{"compound": "Gd2B", "space_group": "R-3m", "method": "DFT-PBEsol", "net magnetic moment μ [Bohr magnetons per atom]": 5.12}
{"compound": "paramontroseite O2V", "system": "-2.4% biaxial strain in the (010) plane", "method": "HSE12s", "net magnetic moment μ [Bohr magnetons per atom]": 0.33}
{"compound": "AuF6Ru", "space_group": "R-3", "method": "DFT-HSE06", "remark": "not the ground state", "net magnetic moment μ [Bohr magnetons per atom]": 0.38}
{"compound": "Bi2CrInO6", "space_group": "R3", "method": "DFT-r2SCAN", "net magnetic moment μ [Bohr magnetons per atom]": 0.30}